Calculated properties

compound; symmetry; theory; remark; enthalpy of formation [eV/atom]; experiment
Sr2TiNbO6; P4/mmm; DFT (r2SCAN); -; -3.34; -
InAl2BN4; P3m1; DFT (LDA); doubtful: it includes the strain energy of another functional's geometry; -0.21; -
Ag2Ni3Sn2; Cm; MACE-MPA-0 (machine-learned potential); -; 0.02; -
SrSc2ZrO6; R32; DFT (r2SCAN); doubtful: it includes the strain energy of another functional's geometry; -3.52; -
HfW2Mo3C6; P3m1; DFT (PBEsol); -; -0.22; -
Al4AsN3; P-43m; DFT (PBEsol); -; -0.87; -
CdGeSe2; P-6m2; DFT (LDA); doubtful: it includes the strain energy of another functional's geometry; -0.09; -
WTaCSi; R3m; DFT (LDA); -; -0.18; -
ilmenite-type zinc metasilicate; R-3; DFT (PBEsol); -; -2.22; ZnSiO3 (phase not stated): formation enthalpy = -1260 kJ/mol, or -2.612 eV/atom (298 K)
ScSn2TaO6; Pmm2; DFT (PBE); -; -2.32; -
LaHfCoAu; Amm2; AM05; doubtful: it includes the strain energy of another functional's geometry; -0.27; -
Li3Ge; Fm-3m; PET-MAD-S 1.6 (machine-learned potential); -; -0.35; -
W2Co3Ni3; Pmmm; DFT (r2SCAN); doubtful: it includes the strain energy of another functional's geometry; 0.13; -
ReWTe4; P-6m2; rev-vdW-DF2; -; 0.10; -
Zn3Se2Te; P3m1; DFT (PBEsol); -; -0.55; -
TiW2ZrSi4; Pmm2; PET-MAD-S 1.6 (machine-learned potential); doubtful: it relaxed to a cell whose proportions differ from the given one's by over 8%; -0.25; -